| Compound | Symmetry | Functional | Result |
|---|---|---|---|
| As4Se2S3 | C2/c | r2SCAN+rVV10 shifted to the HSE06 gap | n(0) 2.98; electronic part of the relative permittivity (ε_el) 8.86; refractive index at 589 nm 3.66; optical anisotropy Δn in the long-wavelength limit 0.575; 589 nm birefringence 1.368; direct absorption onset at α = 1 μm⁻¹ 1.73 eV |
| CuAlGeTe4 | I-4 | r2SCAN+rVV10 shifted to the HSE06 gap | n(0) 3.30; electronic part of the relative permittivity (ε_el) 10.9; refractive index at 589 nm 3.47; optical anisotropy Δn in the long-wavelength limit 0.043; 589 nm birefringence 0.236; direct absorption onset at α = 1 μm⁻¹ 1.38 eV |
| ClO4Sr2V | Pbcm | r2SCAN shifted to the HSE06 gap | n(0) 1.83; electronic part of the relative permittivity (ε_el) 3.34; refractive index at 589 nm 1.86; optical anisotropy Δn in the long-wavelength limit 0.037; 589 nm birefringence 0.040; constringence 35 |
| Cl6Hg3Se2Zr | P-3m1 | r2SCAN+rVV10 shifted to the HSE06 gap | n(0) 2.13; electronic part of the relative permittivity (ε_el) 4.55; refractive index at 589 nm 2.23; optical anisotropy Δn in the long-wavelength limit 0.081; 589 nm birefringence 0.095; constringence 16 |